Calculated properties

InGaO3 [Cm], +3% biaxial strain in the (100) plane / PBE / energy difference ΔE with respect to the unstrained lattice: 10.65 meV atom⁻¹ / mean in-plane normal stress in the tension-positive convention: 4.298 GPa
rhombohedral aluminum indium gallium sulfide AlInGa2S6 [R3], +3% uniaxial strain along [11-20] / SevenNet-l3i5+D3(BJ) (machine-learned potential) / energy difference ΔE with respect to the unstrained lattice: 4.383 meV atom⁻¹ / uniaxial stress σ (positive in tension): 2.466 GPa
tetragonal AlBN2 [P-4m2], +2% biaxial strain in the (100) plane, other dimensions held / PBE / energy difference ΔE with respect to the unstrained lattice: 13.10 meV atom⁻¹ / mean in-plane normal stress in the tension-positive convention: 12.55 GPa
α-AlAsO4, +3% biaxial strain in the (0001) plane, other dimensions held / PBE / energy difference ΔE with respect to the unstrained lattice: 4.760 meV atom⁻¹ / mean in-plane normal stress in the tension-positive convention: 1.882 GPa
orthorhombic barium lanthanum copper oxide Ba2LaCu3O7 [Pmmm], +2% biaxial strain in the (001) plane, other dimensions held / r2SCAN (remark: doubtful) / energy difference ΔE with respect to the unstrained lattice: 10.03 meV atom⁻¹
PdPtSe2S2, sheet, +1.5% uniaxial strain along a shortest lattice vector / PET-OMAD-S+D3(BJ) (machine-learned potential) / energy difference ΔE with respect to the unstrained lattice: 2.082 meV atom⁻¹ / uniaxial stress (tension positive): 0.872 N/m
zincblende Sn0.5Ge0.5, -1.5% biaxial strain in the (110) plane / GFN1-xTB (tight binding) / energy difference ΔE with respect to the unstrained lattice: 3.546 meV atom⁻¹ / mean in-plane normal stress in the tension-positive convention: -1.377 GPa
Sb, nanosheet, -1% biaxial strain in its plane / LDA / energy difference ΔE with respect to the unstrained lattice: 3.282 meV atom⁻¹ / average in-plane stress (tensile positive): -0.817 N/m
orthorhombic lead scandium niobium oxide Pb2ScNbO6 [Amm2], +1.5% uniaxial strain along [100] / PET-OMAD-S+D3(BJ) (machine-learned potential) / energy difference ΔE with respect to the unstrained lattice: 1.770 meV atom⁻¹ / uniaxial stress σ (positive in tension): 2.784 GPa
2H-CSi, +1.5% biaxial strain in the (10-10) plane / Vashishta (force field) / energy difference ΔE with respect to the unstrained lattice: 6.117 meV atom⁻¹ / mean in-plane normal stress in the tension-positive convention: 6.250 GPa
wolframite-type ScNbO4 [P2/c], -2% biaxial strain in the (001) plane / PBEsol / energy difference ΔE with respect to the unstrained lattice: 9.290 meV atom⁻¹ / mean in-plane normal stress in the tension-positive convention: -6.244 GPa
TiSnS4 [Imma], +1% uniaxial strain along [010] / LDA / energy difference ΔE with respect to the unstrained lattice: 0.345 meV atom⁻¹ / uniaxial stress σ (positive in tension): 0.538 GPa
orthorhombic Fe-Co compound Fe4Co [Fmmm], -1% biaxial strain in the (001) plane / EAM (force field) / energy difference ΔE with respect to the unstrained lattice: 2.586 meV atom⁻¹ / mean in-plane normal stress in the tension-positive convention: -3.660 GPa
monoclinic Al2Ga2O8Si [Cm], +1.5% biaxial strain in the (001) plane / MACE-MPA-0+D3(BJ) (machine-learned potential) / energy difference ΔE with respect to the unstrained lattice: 4.957 meV atom⁻¹ / mean in-plane normal stress in the tension-positive convention: 5.167 GPa
trigonal MoSeTe [P-3m1], +2% biaxial strain in the (0001) plane / PET-OMAD-S+D3(BJ) (machine-learned potential) / energy difference ΔE with respect to the unstrained lattice: 9.492 meV atom⁻¹ / mean in-plane normal stress in the tension-positive convention: 3.592 GPa
orthorhombic aluminum tantalum oxide AlTaO4 [Cmmm], -1% biaxial strain in the (100) plane / PET-OMAD-S (machine-learned potential) / energy difference ΔE with respect to the unstrained lattice: 3.939 meV atom⁻¹ / mean in-plane normal stress in the tension-positive convention: -6.249 GPa